First-principles data

1. rhombohedral nickel silicide NiSi64 (space group R-3m), interstitial cobalt atom: r2SCAN meta-GGA binding energy (BE) of one additional Co atom -1.27 eV, relaxation volume of one Co interstitial -1.6 Å³, Δμ_tot of the cell upon incorporation of a single Co atom 1 μB
2. orthorhombic lanthanum nickel oxide La9Ni5O19 (space group Fmm2), interstitial cobalt atom: r2SCAN+U (remark: with the framework broken) binding energy (BE) of one additional Co atom 1.26 eV
3. rhombohedral ordered Hf0.5Ti0.5N (space group R-3m), interstitial cobalt atom: DFT (PBEsol) binding energy (BE) of one additional Co atom -4.77 eV, relaxation volume of one Co interstitial 16.0 Å³, Δμ_tot of the cell upon incorporation of a single Co atom 0.00 μB
4. LuAM (LuAM), interstitial cobalt atom: r2SCAN meta-GGA binding energy (BE) of one additional Co atom -3.64 eV, relaxation volume of one Co interstitial 7.1 Å³, Δμ_tot of the cell upon incorporation of a single Co atom 1 μB
5. hexagonal intermetallic NiCu15 (space group P-6m2), interstitial cobalt atom: r2SCAN meta-GGA (remark: with the framework broken) binding energy (BE) of one additional Co atom -3.95 eV
6. orthorhombic zirconium nitride Zr4N (space group Cmce), interstitial cobalt atom: r2SCAN meta-GGA binding energy (BE) of one additional Co atom -1.00 eV, relaxation volume of one Co interstitial 14.0 Å³, Δμ_tot of the cell upon incorporation of a single Co atom 1.23 μB
7. monoclinic CN2Sc6 (space group C2/m), interstitial cobalt atom: r2SCAN meta-GGA binding energy (BE) of one additional Co atom -1.30 eV, relaxation volume of one Co interstitial 11.8 Å³, Δμ_tot of the cell upon incorporation of a single Co atom 0.00 μB
8. Hf2GaC (space group P63/mmc), interstitial Co: r2SCAN meta-GGA (remark: with the framework broken) binding energy (BE) of one additional Co atom -0.31 eV
9. tetragonal hafnium tantalum nitride HfTaN (space group P4/nmm), interstitial cobalt atom: r2SCAN meta-GGA binding energy (BE) of one additional Co atom -4.65 eV, relaxation volume of one Co interstitial 17.3 Å³, Δμ_tot of the cell upon incorporation of a single Co atom 0.00 μB
10. Pt2Si (space group I4/mmm), interstitial Co: DFT-LDA binding energy (BE) of one additional Co atom -1.09 eV, relaxation volume of one Co interstitial 4.3 Å³, Δμ_tot of the cell upon incorporation of a single Co atom 0.00 μB
11. alpha-PbO2 (space group Pbcn), interstitial Co: r2SCAN meta-GGA binding energy (BE) of one additional Co atom 2.77 eV, relaxation volume of one Co interstitial 29.3 Å³, Δμ_tot of the cell upon incorporation of a single Co atom 0.00 μB
12. HfSi2O6 (space group C2/c), interstitial Co: r2SCAN meta-GGA binding energy (BE) of one additional Co atom -4.19 eV, relaxation volume of one Co interstitial 5.6 Å³, Δμ_tot of the cell upon incorporation of a single Co atom 1 μB
13. antiperovskite InNSc3, interstitial cobalt atom: r2SCAN meta-GGA binding energy (BE) of one additional Co atom -2.57 eV, relaxation volume of one Co interstitial 13.8 Å³, Δμ_tot of the cell upon incorporation of a single Co atom 0.00 μB
14. orthorhombic gadolinium tungsten oxide Gd2WO6 (space group P212121), interstitial cobalt atom: r2SCAN meta-GGA binding energy (BE) of one additional Co atom -2.61 eV, relaxation volume of one Co interstitial 5.6 Å³, Δμ_tot of the cell upon incorporation of a single Co atom 1 μB
15. trigonal indium aluminum oxide In2Al4O9 (space group P-3c1), interstitial cobalt atom: r2SCAN meta-GGA (remark: with one Al atom pushed out of its site, may include the filling of a band, with the framework broken) binding energy (BE) of one additional Co atom -5.41 eV